The initial uptake of HfI4 with no inhibitor on Cu(111) (bare) versus the hydroxylated monoclinic ZrO2(-111) surface (4.5 bridging OH groups per nm²) (P_prec = 10 Pa) was studied in transition-state theory on rev-vdW-DF2//r2SCAN+rVV10 (no better than guessing on published processes) (remark: this method missed its lab check on sticking probabilities; first steps on ideal surfaces, not a film's selectivity; this approach missed its lab check on selectivity; uptake on Cu(111) may be too high; uptake on ZrO2 may be too high), where its log10 of the uptake rate ratio of Cu(111) to ZrO2 at 150 °C equals 0.0, its log10 of the uptake rate ratio of Cu(111) to ZrO2 at 250 °C equals 0.0 and its log10 of the uptake rate ratio of Cu(111) to ZrO2 at 350 °C equals -0.9.